Calculated properties

- Cd2SiGeP2Bi2 in C2: r2SCAN meta-GGA Ge–neighbour distance averaged over the 2 closest atoms 2.404 angstrom, Si–neighbour distance averaged over the 2 closest atoms 2.291 angstrom